Computed values

interstitial O near the monoclinic HfO2(001)/amorphous SiO2 interface, 0.1 Å deep in monoclinic HfO2 as measured from interface 1, binding 1 O when charged +2 and 2 Si when charged -2
functional: hybrid DFT (HSE06)
remark: one site in one model; the defect moves or rebonds away from this site
net spin moment (charge state 0): 0.00 μB
length of the O atom's shortest bond, to Si (charge state 0): 1.606 Å
intrinsic atomic orbital (IAO) charge of the O atom (charge state 0): -0.94 e

alpha-alumina (#167), nearest-neighbor F_O–C_O pair, charge +1, spin 1, about C1 symmetry, nucleus: O with 4 Al at 1.84 to 2.01 Å, 2.73 Å from the atom with the most spin
functional: hybrid DFT (HSE06)
remark: the ground state is unsure
net p spin on the atom (in its PAW sphere): 0.032 electrons

baddeleyite-type hafnium oxide, nearest-neighbor S_O–Ba_Hf pair, charge -1, spin 1/2, on the O site with 3 Hf at a mean 2.08 Å, about C1 symmetry, nucleus: Ba with 6 O at 2.36 to 2.61 Å and 1 S at 2.97 Å, part of the defect, 2.97 Å from the atom with the most spin
functional: hybrid DFT (HSE06)
remark: this charge is never the stable one; the isotropic part lacks core polarization
principal ¹³⁷Ba hyperfine value (smallest in size): 34.7 MHz
principal ¹³⁷Ba hyperfine value (middle in size): 35.1 MHz
principal ¹³⁷Ba hyperfine value (largest in size): 92.7 MHz

Si-terminated bare CoSi2(111) surface (outermost trilayer Si-Co-Si), surface Si atom (bonded to 3 Co and 3 Si, and to O of the adsorbate; 0.1 Å below the adsorbate-free surface's top heavy atom) beside intact adsorbed Co2(CO)8, coverage 0.91 × 10¹⁴ cm⁻²
functional: r²SCAN on r²SCAN+rVV10 geometries
remark: at best metastable, as a reacted form is lower
Bader charge of Si (ground state): 1.10 e
Bader charge of Si (with the core hole, counting its charge): 0.26 e

galena (lead sulfide) (#225), C_i
functional: hybrid DFT (HSE06)
remark: a lower state may be missing; a charge may not be stable; this method missed its lab check on levels
zero phonon line (electron capture at charge +4): 0.52 eV
relaxation energy (electron capture at charge +4): 0.46 eV
mean phonon energy (electron capture at charge +4): 32 meV
lower bound on the Huang Rhys factor (electron capture at charge +4): 14.2
classical barrier to nonradiative capture (electron capture at charge +4): 0.00 eV

conversion 2 CdI2 (solid) → Cd2I4 (gas), layered P3m1 phase, primitive cell with Z = 10
functional: PBE0-D4//rev-vdW-DF2
remark: the same calculation in rev-vdW-DF2 missed its lab check on differences between like compounds
static sublimation energy (no vibrations): 236.8 kJ/mol
sublimation enthalpy at 298 K (estimated as the static energy minus 2RT): 231.9 kJ/mol

amorphous In-Ga-Zn oxide (In:Ga:Zn = 1:1:2), O atom (bonded to 1 In, 1 Ga and 2 Zn; 3.99 Å from the defect) at interstitial H (charge -1; as H on metal; nearest metals Zn at 1.6 Å, Ga at 1.8 Å, Zn at 2.9 Å, Ga at 3.0 Å and Ga at 3.3 Å)
functional: DFT (r2SCAN)
remark: not checked against measurements; a learned potential made the glass; usually not the lowest form at this charge; includes a lasting rearrangement of the glass; without the cell's charged background, about 0.2 eV higher per unit of positive charge; with the core hole its sign may differ
initial-state O 1s binding-energy shift (relative to its element's mean in the defect-free film): 0.35 eV
initial-state O 1s binding-energy shift (relative to the same atom without the defect): -0.46 eV

amorphous In-Zn mixed oxide with a molar In-to-Zn ratio of 1:2, In atom (bonded to 6 O at 2.11 to 2.29 Å), pristine structure from quench run 6
functional: HSE06 on r²SCAN geometries
remark: such values missed their lab check, which had only other elements; a learned potential made the glass
quadrupole coupling C_Q of ¹¹⁵In: -142 MHz

c-silicon, nearest-neighbor Te_Si–Sb_Si pair, charge 0, spin 1/2, about C3v symmetry, nucleus: Si with 4 Si at 2.35 to 2.36 Å, 5.72 Å from the atom with the most spin, mean of 6 alike
functional: PBEsol on HSE06 geometries
remark: the cell is far too small for this state
net spin on the atom (in its Voronoi cell): 0.006 electrons

Si0.25Ge0.75(001)-(2×1) with all other surface sites capped by H, band of the symmetric Si-B stretch of BH2 bonded to two Si (one mode per cell) at the reacting site after the step B2H6(g) → BH3* + BH3(g) (at the two atoms of one dimer (bare Si and bare Si)), supercell cross-section 2.5 nm²
functional: rev-vdW-DF2
remark: the product may have lower forms
harmonic wavenumber: 572 cm-1

α-quartz silica (#154), nearest-neighbor Cu_i–C_O pair, charge +2, spin 1/2, about C1 symmetry, nucleus: C with 2 Si at 1.84 to 1.85 Å and 1 Cu at 2.11 Å, part of the defect and with the most spin
functional: DD-PBE0 on HSE06 geometries
remark: may be spin-contaminated
isotropic ¹³C hyperfine coupling a: 101 MHz
axial ¹³C hyperfine coupling b (A∥ = a + 2b): -65.7 MHz
net spin on the atom (in its Voronoi cell): 1.451 electrons

bilayer of H-MoSeTe (Se-Mo-Te from the bottom) on H-MoSeTe (Te-Mo-Se from the bottom) in AbA BaB stacking, stacking order: bottom → top, anions: uppercase
functional: rev-vdW-DF2
remark: not checked against measurements
interlayer shear mode of rigid layers: 15.6 cm-1
interlayer breathing mode of rigid layers: 29.5 cm-1

amorphous phase of In-Ga-Zn-O with 10:1:1 cation stoichiometry, O atom (bonded to 3 In; 3.51 Å from the defect) at interstitial H (charge +1; as a hydroxyl; nearest metals Zn at 2.5 Å, In at 2.8 Å, In at 2.9 Å, In at 2.9 Å and In at 3.0 Å)
functional: DFT (r2SCAN)
remark: such values missed their lab check; a learned potential made the glass
quadrupole coupling C_Q of ¹⁷O: 3.50 MHz
field-gradient asymmetry η: 0.82

a shorted capacitor of wurtzite Al0.67Sc0.33N (0001) between Ti-ended TiN(111) electrodes, 8 cation planes thick, ordered alloy with zigzag chains of the rarer cation, rock-salt TiN strained to fit the film, abrupt single-domain model, with Mo in place of the metal of the electrode's first plane at its top interface, polarized toward the top interface
functional: PBEsol on r²SCAN+rVV10 geometries
remark: the same calculation in HSE06 missed its lab check; the electrode is strained by up to 5.6%
electron barrier (interface that the polarization points away from): 0.51 eV
electron barrier (interface that the polarization points toward): 1.40 eV
hole barrier (interface that the polarization points away from): 2.38 eV
hole barrier (interface that the polarization points toward): 1.48 eV

am-Ga2O3, O atom (bonded to 3 Ga; 3.60 Å from the defect) at interstitial H (charge +1; as a hydroxyl; nearest metals Ga at 2.4 Å, Ga at 2.5 Å, Ga at 2.5 Å, Ga at 2.6 Å and Ga at 3.0 Å)
functional: HSE06 on r²SCAN geometries
remark: such values missed their lab check; a learned potential made the glass
quadrupole coupling C_Q of ¹⁷O: 6.31 MHz

2H-MoTe2 (P63/mmc), Ir on Mo's site
functional: r²SCAN+rVV10 with HSE06 band edges
remark: a further charge may be stable
highest stable charge: 1 e
lowest stable charge: -1 e

Ge-Si bond oxidation by H2O2 + F⁻ (aqueous, SiGe cluster model Ge(SiH3)3-SiH3), +3 explicit H2O, [preassociated etchant] = 1 M, stepwise oxidation
functional: r²SCAN-D4/SMD//B3LYP-D4
remark: this method missed its lab check
Gibbs energy of the reactant complex relative to the separated reactants (25 °C): 22.1 kJ/mol
Gibbs energy of the first transition state relative to the separated reactants (Si-F forms, 25 °C): 55.1 kJ/mol
Gibbs energy of the intermediate relative to the separated reactants (with the bond whole, 25 °C): 31.3 kJ/mol
Gibbs energy of the second transition state relative to the separated reactants (Ge-O forms, Si-O forms, Ge-Si breaks and O-O breaks, 25 °C): 58.0 kJ/mol
Gibbs energy of the product complex relative to the separated reactants (25 °C): -359.8 kJ/mol

charge-compensated Er-doped HfO2, space group Pbcn (No. 60), 6.25% cation-site doping, 1.56% of O sites vacant, coherent with the (001) plane of the polar phase at -2% biaxial strain, in its own most stable orientation, one SQS supercell (Hf30Er2O63)
functional: DFT (r2SCAN)
remark: not checked against measurements
shortest edge of the pseudocubic cell: 4.943 Å
middle edge of the pseudocubic cell: 5.155 Å
longest edge of the pseudocubic cell: 5.737 Å

cubic yttrium oxide, nearest-neighbor N_O–Ca_Y pair, charge +1, spin 1/2, on the Y site with 6 O at a mean 2.28 Å, about C1 symmetry, nucleus: O with 4 Y at 2.22 to 2.35 Å, 3.01 Å from the atom with the most spin
functional: r²SCAN on HSE06 geometries
remark: the sign means little, as η is near 1
quadrupole coupling eQVzz/h of ¹⁷O: -0.63 MHz

iridium monosilicide (#62), vacancy-assisted Au migration, Ir sublattice, paired with V_Ir, lattice parameters b < a < c, rich limits at the elemental references or the onset of spontaneous vacancy formation, other compounds not considered
functional: optB86b-vdW on r²SCAN geometries
remark: the same calculation in r2SCAN missed its lab check; an upper bound; diffusion in real samples may be far faster
activation energy of diffusion with equilibrium vacancies (Ir-rich): 4.47 eV
activation energy of diffusion with equilibrium vacancies (Si-rich): 3.18 eV

Pt(001)/P4mm-BaTiO3(001)/Pt(001) junction in short circuit, TiO2-terminated film, 17 cation planes, fcc Pt electrodes clamped to the film lattice, abrupt monodomain model, top interface with a full layer of Nb on the outermost cation sites, polarization pointing into the top interface
functional: LDA on r²SCAN+rVV10 geometries
remark: the same calculation in HSE06 missed its lab check; a band edge may be pinned at the Fermi level
electron barrier (interface that the polarization points away from): 0.27 eV
electron barrier (interface that the polarization points toward): 0.43 eV
hole barrier (interface that the polarization points away from): 1.51 eV
hole barrier (interface that the polarization points toward): 1.35 eV

platinum dialuminide (#225), free-standing 1.25 nm thick (110) film, conduction along [001] at 300 K, 6 atomic planes thick
functional: PBEsol on rescaled r²SCAN geometries
remark: not checked against measurements
ballistic conductance per width: 12.3 G₀/nm
ballistic conductance per cross-sectional area: 0.763 ×10¹⁵ S/m²
ratio to the bulk's ballistic conductance per area: 0.828
ratio to the bulk's conductivity (at the same constant relaxation time): 0.640

gaseous GeH(OH)3, name: trihydroxygermane
functional: binary-encounter-Bethe (BEB) theory on G0W0 levels//ωB97X-D3(BJ)
remark: not checked against measurements
total electron-impact ionization cross section at 12 eV: 0.00632 Å²
total electron-impact ionization cross section at 15 eV: 0.703 Å²
total electron-impact ionization cross section at 20 eV: 2.53 Å²
total electron-impact ionization cross section at 30 eV: 5.46 Å²
total electron-impact ionization cross section at 50 eV: 8.23 Å²
total electron-impact ionization cross section at 70 eV: 9.09 Å²

metal-insulator-metal structure with Pt(111) electrodes and an amorphous HfO2 dielectric, O atom (bonded to 3 Hf at 2.00 to 2.15 Å; 2.8 Å from the defect's centre; 3.1 Å into the amorphous HfO2 from the electrode's outer plane) at interstitial N (0.9 Å outside the electrode's outer plane) in a stack
functional: LAK ΔSCF on r²SCAN geometries
remark: atoms' shifts narrowly missed their lab check; one small model of the interface; the stack has a lower, rebuilt form; the oxide's binding energies are probably too high
core-level O 1s binding energy (from the Fermi level, calibrated to one measured line): 529.28 eV